First-principles data

compound, case, functional, remark, result
the aqueous cleavage of the Sn-O bond of SnF3-OSi(OH)3 (a cluster model of a silicate of Sn) by F⁻, "3 further explicit waters, etchant at 1 mol/L, a path on which the metal first binds the new group", ωB97M-V/SMD//B3LYP-D4, "this method missed its lab check; the change with temperature is unreliable; rough, as its top isn't a saddle; the metal has fewer neighbors than in many solids, so may react far more easily than its film; the metal may hold too few waters; ωB97M-V's barriers on metals are below measured ones; forms with a further bridge, which can be much lower, were left out", "Gibbs energy barrier at 80 °C (largest rise from the reactants or any minimum reached first) 71.0 kJ/mol; log10 of the Eyring rate per bond in s⁻¹ (80 °C, 1 mol/L of etchant) 2.4"
H3PO4-mediated W–O bond scission in the WO3 model cluster WO2(OH)-OWO2OH in water, "pathway with the entering group first bound to the metal, at 1 M etchant with 4 more explicit waters", ωB97M-V/SMD//B3LYP-D4, "this method missed its lab check; the change with temperature is unreliable; B3LYP-D4 and ωB97M-V disagree, so the saddle may be misplaced; the metal has fewer neighbors than in many solids, so may react far more easily than its film; the metal may hold too few waters; ωB97M-V's barriers on metals are below measured ones; forms with a further bridge, which can be much lower, were left out", "Gibbs energy barrier at 80 °C (largest rise from the reactants or any minimum reached first) 53.4 kJ/mol; log10 of the Eyring rate per bond in s⁻¹ (80 °C, 1 mol/L of etchant) 5.0; Gibbs energy barrier at 160 °C (largest rise from the reactants or any minimum reached first) 56.2 kJ/mol; log10 of the Eyring rate per bond in s⁻¹ (160 °C, 1 mol/L of etchant) 6.2"
Ge–O bond cleavage by aqueous F⁻ in Ge(OH)3-OSiH3 (a cluster model of SiGe oxide), "2 additional explicit H₂O, etchant at 1 mol L⁻¹, associative reaction path", ωB97M-V/SMD//B3LYP-D4, this method missed its lab check; the change with temperature is unreliable, "Gibbs energy barrier at 80 °C (largest rise from the reactants or any minimum reached first) 58.0 kJ/mol; log10 of the Eyring rate per bond in s⁻¹ (80 °C, 1 mol/L of etchant) 4.3"
the aqueous cleavage of the Si-O bond of Si-OH at a bridgehead of the cage Si(OSiH2O)3SiH (a cluster model of SiO2) by water, "3 further explicit waters, in pure water, associative path", ωB97M-V/SMD//B3LYP-D4, this method missed its lab check; the change with temperature is unreliable, "Gibbs energy barrier at 80 °C (largest rise from the reactants or any minimum reached first) 97.2 kJ/mol; log10 of the Eyring rate per bond in s⁻¹ (80 °C, in pure water) -1.5; Gibbs energy barrier at 160 °C (largest rise from the reactants or any minimum reached first) 113.7 kJ/mol; log10 of the Eyring rate per bond in s⁻¹ (160 °C, in pure water) -0.8"
"aqueous cleavage of the Ga-O bond of Ga(OH)2(H2O)-OIn(OH)2(H2O) (a cluster model of an oxide of In, Ga, Zn or Sn, such as IGZO or ITO) by oxalic acid", "pathway with the entering group first bound to the metal, at 1 M etchant with 3 more explicit waters", ωB97M-V/SMD//B3LYP-D4, "this method missed its lab check; the change with temperature is unreliable; the metal has fewer neighbors than in many solids, so may react far more easily than its film; the metal may hold too few waters; ωB97M-V's barriers on metals are below measured ones; forms with a further bridge, which can be much lower, were left out", "Gibbs energy barrier at 80 °C (largest rise from the reactants or any minimum reached first) 54.1 kJ/mol; log10 of the Eyring rate per bond in s⁻¹ (80 °C, 1 mol/L of etchant) 4.9"
aqueous acid attack by H3O⁺ on cluster-modeled SnO2 (Sn(OH)3-OSn(OH)3) with hydrolytic Sn-O bond rupture, "with 2 extra water molecules treated explicitly, 1 mol L⁻¹ etchant, via hydrolysis", ωB97M-V/SMD//B3LYP-D4, "this method missed its lab check; the change with temperature is unreliable; rough, as its top isn't a saddle; the metal has fewer neighbors than in many solids, so may react far more easily than its film; the metal may hold too few waters; ωB97M-V's barriers on metals are below measured ones; forms with a further bridge, which can be much lower, were left out", "Gibbs energy barrier at 80 °C (largest rise from the reactants or any minimum reached first) 50.0 kJ/mol; log10 of the Eyring rate per bond in s⁻¹ (80 °C, 1 mol/L of etchant) 5.5; Gibbs energy barrier at 160 °C (largest rise from the reactants or any minimum reached first) 51.8 kJ/mol; log10 of the Eyring rate per bond in s⁻¹ (160 °C, 1 mol/L of etchant) 6.7"
aqueous oxidation of the Si-H bond of Si(OSiH3)2(SiH3)-H (a cluster model of silicon's native oxide) by ClO⁻, "1 M etchant, +3 explicit H2O, multi-step oxidation", ωB97M-V/SMD//B3LYP-D4, "this method missed its lab check; the change with temperature is unreliable; only the oxidant's O transfer was searched, and its Cl transfer may be much faster", "Gibbs energy barrier at 80 °C (largest rise from the reactants or any minimum reached first) 79.1 kJ/mol; log10 of the Eyring rate per bond in s⁻¹ (80 °C, 1 mol/L of etchant) 1.2"
"oxidation in aqueous solution of the Si-Si bond in Si(OH)2-Si on an edge of a ten-silicon-atom cage capped with H, mimicking a (100) face, by H2O2 together with F⁻ ions", "3 extra explicit H2O, preassociated etchant at 1 mol/L, multistep oxidation", ωB97M-V/SMD//B3LYP-D4, this method missed its lab check; the change with temperature is unreliable, "Gibbs energy barrier at 80 °C (largest rise from the reactants or any minimum reached first) 69.1 kJ/mol; log10 of the Eyring rate per bond in s⁻¹ (80 °C, 1 mol/L of preassociated etchant) 2.6"
reaction of Si(SiH3)2(OH)-H with H3O⁺ in water that cleaves the Si-H bond by acid hydrolysis (cluster model of silicon), "3 extra explicit H2O, [etchant] = 1 M, direct route, no adduct", ωB97M-V/SMD//B3LYP-D4, "this method missed its lab check; the change with temperature is unreliable; probably too high, as the hydronium must stay beside the bond", "Gibbs energy barrier at 80 °C (largest rise from the reactants or any minimum reached first) 125.6 kJ/mol; log10 of the Eyring rate per bond in s⁻¹ (80 °C, 1 mol/L of etchant) -5.7; Gibbs energy barrier at 160 °C (largest rise from the reactants or any minimum reached first) 140.3 kJ/mol; log10 of the Eyring rate per bond in s⁻¹ (160 °C, 1 mol/L of etchant) -4.0"
"aqueous reaction Si(NH2)2(OH)-NHSiH3 + OH⁻ (Si–N scission, SiN_x cluster model)", "6 additional explicit H₂O, etchant at 1 mol L⁻¹, associative reaction path", ωB97M-V/SMD//B3LYP-D4, this method missed its lab check; the change with temperature is unreliable; ωB97M-V's Si-N barriers are far below those from measured etch rates, "Gibbs energy barrier at 80 °C (largest rise from the reactants or any minimum reached first) 60.2 kJ/mol; log10 of the Eyring rate per bond in s⁻¹ (80 °C, 1 mol/L of etchant) 4.0"
the aqueous cleavage of the Si-N bond of Si(OH)3-NHSi(OH)3 (a cluster model of silicon nitride) by HF with HCl, "3 further explicit waters, etchant at 1 mol/L, its parts already together, associative path", ωB97M-V/SMD//B3LYP-D4, this method missed its lab check; the change with temperature is unreliable; ωB97M-V's Si-N barriers are far below those from measured etch rates, "Gibbs energy barrier at 80 °C (largest rise from the reactants or any minimum reached first) 22.1 kJ/mol; log10 of the Eyring rate per bond in s⁻¹ (80 °C, 1 mol/L of preassociated etchant) 9.6"
aqueous oxidation of the Si-Si bond of SiF3-SiH2CH3 (a cluster model of carbon-doped silicon) by peracetic acid, "1 M etchant, +3 explicit H2O, multi-step oxidation", ωB97M-V/SMD//B3LYP-D4, this method missed its lab check; the change with temperature is unreliable, "Gibbs energy barrier at 80 °C (largest rise from the reactants or any minimum reached first) 66.6 kJ/mol; log10 of the Eyring rate per bond in s⁻¹ (80 °C, 1 mol/L of etchant) 3.0"
"Si(NHSiH3)2F-NHSiH3 + CH3COOH in aqueous solution, Si-N bond cleavage (silicon nitride cluster model)", "3 additional explicit H₂O, etchant at 1 mol L⁻¹, associative reaction path", ωB97M-V/SMD//B3LYP-D4, this method missed its lab check; the change with temperature is unreliable; ωB97M-V's Si-N barriers are far below those from measured etch rates, "Gibbs energy barrier at 80 °C (largest rise from the reactants or any minimum reached first) 65.0 kJ/mol; log10 of the Eyring rate per bond in s⁻¹ (80 °C, 1 mol/L of etchant) 3.3"
reaction in which aqueous peracetic acid oxidizes the silicon–hydrogen bond of the Si(SiH3)(SnH3)(OH)-H cluster model for SiGeSn, "1 M etchant, +3 explicit H2O, multi-step oxidation", ωB97M-V/SMD//B3LYP-D4, this method missed its lab check; the change with temperature is unreliable, "Gibbs energy barrier at 80 °C (largest rise from the reactants or any minimum reached first) 110.0 kJ/mol; log10 of the Eyring rate per bond in s⁻¹ (80 °C, 1 mol/L of etchant) -3.4"
aqueous cleavage of the Si-O bond of Si(OH)2-O in the ring Si(OH)2O(SiH2O)3 (a cluster model of SiO2) by HO2⁻ (keeping its O-O bond), "3 additional explicit H₂O, etchant at 1 mol L⁻¹, associative reaction path", ωB97M-V/SMD//B3LYP-D4, this method missed its lab check; the change with temperature is unreliable, "Gibbs energy barrier at 80 °C (largest rise from the reactants or any minimum reached first) 59.2 kJ/mol; log10 of the Eyring rate per bond in s⁻¹ (80 °C, 1 mol/L of etchant) 4.1"
wet-etch step in which HF and H3O⁺ in water jointly break the Al-O bond of the Al2O3 cluster model Al(OH)F(H2O)-OAl(OH)2(H2O), "3 additional explicit water molecules, 1 M preassociated etchant, incoming ligand binds to the metal first", ωB97M-V/SMD//B3LYP-D4, "this method missed its lab check; the change with temperature is unreliable; the metal has fewer neighbors than in many solids, so may react far more easily than its film; the metal may hold too few waters; ωB97M-V's barriers on metals are below measured ones; forms with a further bridge, which can be much lower, were left out", "Gibbs energy barrier at 80 °C (largest rise from the reactants or any minimum reached first) 37.6 kJ/mol; log10 of the Eyring rate per bond in s⁻¹ (80 °C, 1 mol/L of preassociated etchant) 7.3"
aqueous-phase oxidation of Si(OH)3-SiH(SiH3)2 (a model cluster for silicon) by HO2⁻ at the Si-Si bond, "1 M etchant, +3 explicit H2O, multi-step oxidation", ωB97M-V/SMD//B3LYP-D4, this method missed its lab check; the change with temperature is unreliable, "Gibbs energy barrier at 80 °C (largest rise from the reactants or any minimum reached first) 36.6 kJ/mol; log10 of the Eyring rate per bond in s⁻¹ (80 °C, 1 mol/L of etchant) 7.5"
the aqueous oxidation of the Ge-H bond of GeH3-H by ClO⁻, "3 further explicit waters, etchant at 1 mol/L, one-step oxidation", ωB97M-V/SMD//B3LYP-D4, "this method missed its lab check; the change with temperature is unreliable; B3LYP-D4 and ωB97M-V disagree, so the saddle may be misplaced; only the oxidant's O transfer was searched, and its Cl transfer may be much faster; ωB97M-V's barriers for Ge and SiGe are far above those from measured etch rates", "Gibbs energy barrier at 80 °C (largest rise from the reactants or any minimum reached first) 143.1 kJ/mol; log10 of the Eyring rate per bond in s⁻¹ (80 °C, 1 mol/L of etchant) -8.3"
aqueous cleavage of the Si-Cl bond of Si(SiH3)3-Cl (a cluster model of silicon after a halogen's etch) by water (helped by F⁻), "3 extra explicit H2O, [etchant] = 1 M, direct route, no adduct", ωB97M-V/SMD//B3LYP-D4, "this method missed its lab check; the change with temperature is unreliable; another of the molecules may react from a side branch more easily; rough, as its top isn't a saddle", "Gibbs energy barrier at 80 °C (largest rise from the reactants or any minimum reached first) 46.6 kJ/mol; log10 of the Eyring rate per bond in s⁻¹ (80 °C, 1 mol/L of etchant) 6.0"
Si-Si bond-breaking attack of OH⁻(aq) on the Si(SiH3)F2-SiH3 cluster model of silicon, "cluster-continuum, 1 added explicit waters, etchant at 1 M, addition–elimination via an adduct", ωB97M-V/SMD//B3LYP-D4, this method missed its lab check; the change with temperature is unreliable; with so few waters the barrier may be far off, "Gibbs energy barrier at 80 °C (largest rise from the reactants or any minimum reached first) 38.7 kJ/mol; log10 of the Eyring rate per bond in s⁻¹ (80 °C, 1 mol/L of etchant) 7.1"
aqueous-phase scission of the gallium–oxygen bond in Ga(OH)F(H2O)-OGa(OH)2(H2O) (a molecular model for Ga2O3) by H2O2 (whose oxygen–oxygen bond stays intact), "pathway with the entering group first bound to the metal, at 1 M etchant with 3 more explicit waters", ωB97M-V/SMD//B3LYP-D4, "this method missed its lab check; the change with temperature is unreliable; the metal has fewer neighbors than in many solids, so may react far more easily than its film; the metal may hold too few waters; ωB97M-V's barriers on metals are below measured ones; forms with a further bridge, which can be much lower, were left out", "Gibbs energy barrier at 80 °C (largest rise from the reactants or any minimum reached first) 41.4 kJ/mol; log10 of the Eyring rate per bond in s⁻¹ (80 °C, 1 mol/L of etchant) 6.7"
the aqueous cleavage of the Si-O bond of Si(OSiH3)3-OH (a cluster model of SiO2) by water (helped by H2PO4⁻), "3 further explicit waters, etchant at 1 mol/L, associative path", ωB97M-V/SMD//B3LYP-D4, this method missed its lab check; the change with temperature is unreliable, "Gibbs energy barrier at 80 °C (largest rise from the reactants or any minimum reached first) 68.6 kJ/mol; log10 of the Eyring rate per bond in s⁻¹ (80 °C, 1 mol/L of etchant) 2.7; Gibbs energy barrier at 160 °C (largest rise from the reactants or any minimum reached first) 86.7 kJ/mol; log10 of the Eyring rate per bond in s⁻¹ (160 °C, 1 mol/L of etchant) 2.5"
cleavage of the Si–Si bond in the Si cluster model SiH(SiH3)2-SiH3 by aqueous F⁻, "no additional explicit waters, 1 M etchant, associative pathway", ωB97M-V/SMD//B3LYP-D4, "this method missed its lab check; the change with temperature is unreliable; rough, as its top isn't a saddle; with so few waters the barrier may be far off", "Gibbs energy barrier at 80 °C (largest rise from the reactants or any minimum reached first) 62.9 kJ/mol; log10 of the Eyring rate per bond in s⁻¹ (80 °C, 1 mol/L of etchant) 3.6"
the aqueous cleavage of the Si-Si bond of SiH(SiH3)2-SiH3 (a cluster model of silicon) by HF, "2 further explicit waters, etchant at 1 mol/L, direct path with no adduct", ωB97M-V/SMD//B3LYP-D4, this method missed its lab check; the change with temperature is unreliable, "Gibbs energy barrier at 80 °C (largest rise from the reactants or any minimum reached first) 144.0 kJ/mol; log10 of the Eyring rate per bond in s⁻¹ (80 °C, 1 mol/L of etchant) -8.4"